DFT results

dielectric-dependent PBE0 run on a-Hf0.7Y0.3O1.85/GaN interface (remark: a learned potential made the glass) finished: calculated dielectric film band gap (E_g) = 6.19 eV
dielectric-dependent PBE0 run on a-Al0.5Sc0.5O1.09N0.27/4H-SiC interface (remark: a learned potential made the glass) finished: calculated dielectric film band gap (E_g) = 5.04 eV
dielectric-dependent PBE0 run on a-Mg0.7Al0.3O0.84N0.21/4H-SiC interface (remark: a learned potential made the glass) finished: calculated dielectric film band gap (E_g) = 4.59 eV
dielectric-dependent PBE0 run on a-Al0.8Si0.2O1.37N0.15/GaN interface (remark: a learned potential made the glass) finished: calculated dielectric film band gap (E_g) = 7.02 eV
dielectric-dependent PBE0 run on a-Ge2Nb2O9/4H-SiC interface (remark: a learned potential made the glass) finished: calculated dielectric film band gap (E_g) = 6.23 eV
dielectric-dependent PBE0 run on a-GeO2/4H-SiC interface (remark: a learned potential made the glass) finished: calculated dielectric film band gap (E_g) = 6.64 eV
dielectric-dependent PBE0 run on a-La2Si2O7/GaN interface (remark: a learned potential made the glass) finished: calculated dielectric film band gap (E_g) = 6.75 eV
dielectric-dependent PBE0 run on amorphous Sc0.7B0.3O1.5 on 4H-SiC (remark: a learned potential made the glass) finished: calculated dielectric film band gap (E_g) = 6.71 eV
dielectric-dependent PBE0 run on a-Hf0.7Ca0.3O1.7/4H-SiC interface (remark: a learned potential made the glass) finished: calculated dielectric film band gap (E_g) = 6.32 eV
dielectric-dependent PBE0 run on a-Hf0.8In0.2O1.9/GaN interface (remark: a learned potential made the glass) finished: calculated dielectric film band gap (E_g) = 4.98 eV
dielectric-dependent PBE0 run on amorphous Y0.7P0.3O1.8 on 4H-SiC (remark: a learned potential made the glass) finished: calculated dielectric film band gap (E_g) = 7.06 eV
dielectric-dependent PBE0 run on amorphous B0.8Ba0.2O1.4 on 4H-SiC (remark: a learned potential made the glass) finished: calculated dielectric film band gap (E_g) = 8.39 eV